Simulation summary

Task: estimate the PET-OMat-S+D3(BJ) (machine-learned potential) result for K5HBr4 (I4/mmm).
Answer: E_f -1.63 eV/atom

Task: estimate the LDA result for AlZn3Zr4 (P4/mmm) (remark: doubtful: it includes the strain energy of another functional's geometry).
Answer: E_f -0.32 eV/atom